DFT results

We ran LAK on r2SCAN geometries on an O atom (bonded to 3 Ga; to 4 Ga without the defect; 2.49 Å from the defect) at an O vacancy holding one H (charge -1; as H on metal; the missing O was bonded to 3 Ga; nearest metals Ga at 1.9 Å, Ga at 1.9 Å, Ga at 2.0 Å, Ga at 2.6 Å and Ga at 3.2 Å) in Ga$_{2}$O$_{3}$ (amorphous) (remark: such values missed their lab check; a learned potential made the glass; metals trap two of the electrons) and found that its ¹⁷O C_Q is 3.58 MHz.
We ran HSE06 on r2SCAN geometries on an O atom (bonded to 1 In and 3 Zn; 2.92 Å from the defect) at interstitial H (charge +1; as a hydroxyl; nearest metals Zn at 2.3 Å, Zn at 2.4 Å, Zn at 2.5 Å, In at 2.6 Å and Zn at 2.7 Å) in amorphous In-Zn oxide (In:Zn = 1:2) (remark: such values missed their lab check; a learned potential made the glass; includes a lasting rearrangement of the glass) and found that its ¹⁷O C_Q is 2.96 MHz.